{"compound": "a-In–Ga–Zn–O with cation ratio In:Ga:Zn = 1:3:2", "system": "O atom (bonded to 1 In and 2 Ga; 3.65 Å from the defect) at interstitial H (charge +1; as a hydroxyl; nearest metals Ga at 2.5 Å, In at 2.6 Å, Zn at 2.7 Å, Ga at 2.9 Å and Ga at 3.3 Å)", "method": "HSE06 on r2SCAN geometries", "remark": "such values missed their lab check; a learned potential made the glass", "C_Q(¹⁷O) [MHz]": 4.83}
{"compound": "the reaction 9 RhSi(s) + Si3H8(g) → 3 Rh3Si4(s) + 4 H2(g)", "method": "optB88-vdW//rev-vdW-DF2", "remark": "not checked against measurements", "reaction energy (electronic) [eV]": -0.64, "free energy of reaction, ΔGr, at 200 °C and a partial pressure of 1 bar for each gas [eV]": -2.07, "free energy of reaction, ΔGr, at 300 °C and a partial pressure of 1 bar for each gas [eV]": -2.34, "free energy of reaction, ΔGr, at 400 °C and a partial pressure of 1 bar for each gas [eV]": -2.61}
{"compound": "the gas-phase dissociative ionization e⁻ + GeMe3(StBu) → GeMe3⁺ + StBu + 2 e⁻", "method": "PBE0-D3(BJ)//ωB97X-D3(BJ)", "remark": "not checked against measurements", "0 K thermochemical limit for the reaction [eV]": 9.59}
{"compound": "hydroxylated anatase TiO2(001) surface with a terminal OH density of 4.7 nm⁻²", "system": "reaction O-H* + Ti(NMe2)4 → O-Ti(NMe2)3* + HNMe2 (first ligand exchange), in-plane supercell area 1.28 nm²", "method": "RPBE//r2SCAN+rVV10", "remark": "not checked against measurements", "reaction energy ΔE, separated reactants → separated products [eV]": -0.35, "reaction energy for the lowest-energy site found, between separated reactants and separated products [eV]": -0.71, "pre-desorption reaction energy, from separated reactants to adsorbed products [eV]": 0.01, "desorption energy of the gas-phase product [eV]": -0.36}
{"compound": "product-side complex on the gas-phase ligand-exchange pathway from Co(CH2CHCH2)(CO)3 + Zn(C2H5)2 to Co(C2H5)(CO)3 + Zn(CH2CHCH2)(C2H5)", "system": "spin singlet", "method": "r2SCAN-D4//ωB97X-D3(BJ) (ωB97X-V for some structures)", "remark": "not checked against measurements", "H(298 K) − ΣH(free reactants, 298 K) [kJ mol⁻¹]": 20.4}
{"compound": "I-loss channel forming CF⁻ in DEA to gaseous CFI", "method": "r2SCAN-D4//ωB97X-D3(BJ)", "remark": "not checked against measurements", "0 K thermochemical limit for the reaction [eV]": 1.40}
{"compound": "an isolated pair of neutral V and Ta atoms", "system": "lowest electronic state found, relative to the separate atoms", "method": "scalar-relativistic LDA", "remark": "not checked against measurements; lacks spin-orbit coupling, which matters here", "potential energy of interaction with the atoms 1 Å apart [eV]": 116.5, "potential energy of interaction with the atoms 1.1 Å apart [eV]": 66.83, "potential energy of interaction with the atoms 1.2 Å apart [eV]": 36.94, "potential energy of interaction with the atoms 1.3 Å apart [eV]": 18.79, "potential energy of interaction with the atoms 1.4 Å apart [eV]": 7.984, "potential energy of interaction with the atoms 1.5 Å apart [eV]": 1.717}
{"compound": "regular Si-Si bond near the nitrided SiO2/Si(001) interface", "system": "1.2 Å into the Si from interface 1, total charge 0, reaction: Si-Si + HCl → Si-Cl + H-Si", "method": "HISS + transition-state theory with a kT/h prefactor", "remark": "one path at one site in one model; a route with other bond changes is lower; more than one step, with one saddle converged; not checked against measurements", "lg(kf/s⁻¹), ZPE-corrected, at 125 °C": -11.0, "lg(kf/s⁻¹), ZPE-corrected, at 400 °C": -1.0, "log10 of the ZPE-corrected reverse rate constant in s⁻¹ at 125 °C": -11.4, "log10 of the ZPE-corrected reverse rate constant in s⁻¹ at 400 °C": -1.3}
{"compound": "surface dissociation step Hf(NH2)Br* + * → Hf(NH)Br* + H* on Hf/N-terminated HfN(100)", "method": "rev-vdW-DF2", "remark": "the program warned about an electronic state; the barrier may be too low, as DFT didn't follow the whole path", "breaking N-H bond distance at the TS [angstrom]": 1.41, "imaginary frequency of the transition state (magnitude, rigid slab) [cm⁻¹]": 1315, "q_ads(TS), net Bader charge [e]": -0.42, "zero-point energy correction to the forward activation energy [eV]": -0.16}
{"compound": "CoSi2(110) slab, Co/Si-terminated, with adsorbed atomic Cl", "method": "detailed balance with unit sticking on r2SCAN+rVV10//rev-vdW-DF2", "remark": "the same calculation in rev-vdW-DF2 missed its lab check on binding energies", "lg(k_des/s⁻¹) at T = 200 °C": -22.6, "lg(k_des/s⁻¹) at T = 300 °C": -16.2, "lg(k_des/s⁻¹) at T = 400 °C": -11.7}
{"compound": "intermediate in the aqueous cleavage of the Si-Cl bond of SiCl3-Cl by F⁻", "system": "3 further explicit waters, etchant at 1 mol/L, associative path; at this point: adduct", "method": "ωB97M-V/SMD//B3LYP-D4", "bond order (Wiberg) of the Si–Cl linkage to the departing fragment": 0.80, "IAO charge on the central Si atom [e]": 1.29, "leaving-chlorine IAO charge [e]": -0.38, "Wiberg bond index of the newly formed Si–F bond": 0.49}
{"compound": "formation of Rh(CO)4 and CH4 from RhH(CO)4 and CH3 via gas-phase abstraction", "method": "transition-state theory with Eckart tunneling on r2SCAN-D4//ωB97X-D3(BJ)", "remark": "not checked against measurements; overstated, as the saddle lies below the reactants", "log₁₀[k∞(100 °C)/(cm³ molec⁻¹ s⁻¹)]": -11.6, "log₁₀[k∞(200 °C)/(cm³ molec⁻¹ s⁻¹)]": -11.8, "log₁₀[k∞(300 °C)/(cm³ molec⁻¹ s⁻¹)]": -11.8, "log₁₀[k∞(400 °C)/(cm³ molec⁻¹ s⁻¹)]": -11.9}